When a (100)-oriented C2CoSc surface (space group P4/nmm, #129) (15.0 Å thin film) is calculated with DFT (LDA) (remark: doubtful: it includes the strain energy of another functional's geometry), the surface energy is 2.6 J m⁻².

We ran HISS+SOC on a (100)-oriented BaSiSr surface (space group Pnma, #62) (4.2 Å thin film) and found that its theoretical Eg (direct) is 0.619 eV.

When a (11-20)-oriented La2LuO6Sc surface (space group P-6m2, #187) (5.6 Å thin film) is calculated with hybrid DFT (HSE06), the average nearest-neighbor distance is 2.116 Å, the extent of the slab's atomic coordinates along the surface normal is 3.794 Å and the smallest interatomic separation is 1.962 Å.

We ran WC on BrIK (space group C2/m, #12) and found that its ΔHf is -1.4 eV/atom.

We ran hybrid DFT (HSE06) on an O atom occupying a F lattice site (OF) in a sheet of titanium monofluoride (1-in-18 replacement) and found that its density of states within about 0.4 eV of the Fermi energy is 0.084 states/eV per atom.

When an Au atom occupying a Si lattice site (AuSi) in gupeiite (triiron silicide) (1-in-8 replacement) is calculated with DFT (LDA), the density of states within about 0.4 eV of the Fermi energy is 1.070 states/eV per atom, the DOS spin polarization near EF is 0.81 %, the M_tot per cell is 41.34 Bohr magnetons and the largest atomic spin magnetic moment is 2.492 Bohr magnetons.

We ran hybrid DFT (HSE06) on a (11-20)-oriented CdPb2Te3 surface (space group P-3m1, #164) (11.1 Å thin film) and found that its IP is 5.1 eV.

When Ir4AlIn2Sn3 (space group P2/m) is calculated with DFT (PBEsol), the average volume per atom is 19 Å3/atom.